Computed values

1. Ti2SnN3Br in No. 123: PBEsol elastic constant C33 305.9 GPa, elastic constant C44 52.02 GPa
2. MoGeSi in No. 107, neutral germanium on the silicon site, supercell of 27 atoms: PBEsol mean outward displacement of first-shell atoms from the defect site 0.019 Å, max. displacement of host atoms 0.024 Å